Task: estimate the DD-r²SCANH with spin-orbit coupling result for NaCuS (space group P4/nmm).
Answer: theoretical electronic band gap 2.08 eV

Task: estimate the HSE result for KNbS₂ (space group R3̄m).
Answer: theoretical electronic band gap 1.26 eV